With r2SCAN, we obtain for tetragonal Ru$_{2}$Al$_{3}$ (I4/mmm) (Os2Al3-type structure, in shear on (010) along [100], other stresses relaxed) (remark: past the first instability in r2SCAN) a distance between the Ru-Al neighbours that the load stretches most (at 24.5% shear strain) of 2.806 Å, a distance between the Ru-Al neighbours that the load stretches most (at 28% shear strain) of 2.854 Å, a distance between the Ru-Al neighbours that the load stretches most (at 31.5% shear strain) of 2.904 Å, a distance between the Ru-Al neighbours that the load stretches most (at 32.4% shear strain) of 2.919 Å, a distance between the Ru-Al neighbours that the load stretches most (at 33.2% shear strain) of 2.931 Å and a distance between the Ru-Al neighbours that the load stretches most (at 34.1% shear strain) of 2.945 Å.